Simulation summary

clean molybdenum (110) surface, tetrakis(ethylmethylamido)hafnium adsorbed, A = 1.12 nm², P = 10 Pa by transition-state theory on optB88-vdW//r2SCAN+rVV10 (remark: not checked against measurements; crowded by its periodic images) -> base-10 logarithm of the equilibrium fractional coverage of the intact adsorbate at 250 °C, without reactions 0.0
amorphous Al$_{2}$O$_{3}$ with 7.2×10¹⁴ OH/cm², Mo(CO)6 adsorbed on a full inhibitor layer of 2,2,6,6-tetramethyl-3,5-heptanedione (enol) (bound by Hthd + OH* → C11H19O2* + H2O; 1.8 per nm²), less one molecule per cell,, A = 1.11 nm², P = 10 Pa by transition-state theory on HSE06-D3(BJ)//r2SCAN+rVV10 (remark: not checked against measurements; one patch of a glass that a learned potential made; the slab has a lower form; with estimated vibrations) -> base-10 logarithm of the equilibrium fractional coverage of the intact adsorbate at 250 °C, without reactions -5.8
clean tungsten (110) surface, HfCl4 adsorbed on a full inhibitor layer of benzenethiol (bound by PhSH → C6H5* + S* + ½ H2; 2.0 per nm²), less one molecule per cell,, A = 1.48 nm², P = 10 Pa by transition-state theory on rev-vdW-DF2//r2SCAN+rVV10 (remark: not checked against measurements; with estimated vibrations) -> base-10 logarithm of the equilibrium fractional coverage of the intact adsorbate at 250 °C, without reactions 0.0
amorphous SiO2 with 4.1 OH per nm², MoOCl4 adsorbed on a full inhibitor layer of bis(dimethylamino)dimethylsilane (bound by SiMe2(NMe2)2 + H* → SiC4H12N* + C2H7N; 2.1 per nm²), less one molecule per cell,, 1.45 nm² cell, gas at 10 Pa by transition-state theory on HSE06-D3(BJ)//r2SCAN+rVV10 (remark: not checked against measurements; its electronic state is in doubt; one patch of a glass that a learned potential made; the adsorbed precursor is ionized, so this holds only at about one per cell; the reference layer relaxed to a lower form; the slab has a lower form; with estimated vibrations) -> base-10 logarithm of the equilibrium fractional coverage of the intact adsorbate at 400 °C, without reactions -7.2
clean ruthenium (0001) surface, tetrakis(ethylmethylamido)hafnium adsorbed on a full inhibitor layer of (dimethylamino)trimethylsilane (bound by SiMe3(NMe2) → SiC5H14N* + ½ H2; 1.9 per nm²), less one molecule per cell,, A = 1.57 nm², P = 10 Pa by transition-state theory on rev-vdW-DF2//r2SCAN+rVV10 (remark: not checked against measurements; the inhibitors move aside, over an unknown barrier; with estimated vibrations) -> base-10 logarithm of the equilibrium fractional coverage of the intact adsorbate at 250 °C, without reactions 0.0
non-crystalline Si$_{3}$N$_{4}$ with 4.3 surface NH$_{2}$ and 4.3 surface NH per square nanometer, (ethylcyclopentadienyl)(pyrrolyl)ruthenium adsorbed on a full inhibitor layer of acetic acid (bound by AcOH + NH2* → C2H3O2* + NH3; 4.3 per nm²), less one molecule per cell,, A = 1.16 nm², P = 10 Pa by transition-state theory on HSE06-D3(BJ)//r2SCAN+rVV10 (remark: not checked against measurements; one patch of a glass that a learned potential made; the slab has a lower form; with estimated vibrations) -> base-10 logarithm of the equilibrium fractional coverage of the intact adsorbate at 250 °C, without reactions -4.6
bare Cu(111), tricarbonyl(trimethylenemethane)ruthenium adsorbed on a full inhibitor layer of 1-hexyne (bound by BuCCH → C6H9* + ½ H2; 6.1 per nm²), less one molecule per cell,, 1.48 nm² cell, gas at 10 Pa by transition-state theory on rev-vdW-DF2//r2SCAN+rVV10 (remark: not checked against measurements; with estimated vibrations) -> base-10 logarithm of the equilibrium fractional coverage of the intact adsorbate at 250 °C, without reactions -10.6
clean (100) surface of TiN, tricarbonyl(trimethylenemethane)ruthenium adsorbed on a full inhibitor layer of benzenethiol (bound by PhSH → C6H5S* + ½ H2; 2.8 per nm²), A = 1.78 nm², P = 10 Pa by transition-state theory on rev-vdW-DF2//r2SCAN+rVV10 (remark: not checked against measurements; its electronic state is in doubt; with estimated vibrations) -> base-10 logarithm of the equilibrium fractional coverage of the intact adsorbate at 250 °C, without reactions -10.2